Computed values

## Ni3RhZr8 (#89)
SevenNet-l3i5 (machine-learned potential) results
bulk modulus: 121 GPa

## Cd2HgSeTe2 (P3m1)
PET-OMAD-S (machine-learned potential) results
bulk modulus: 43 GPa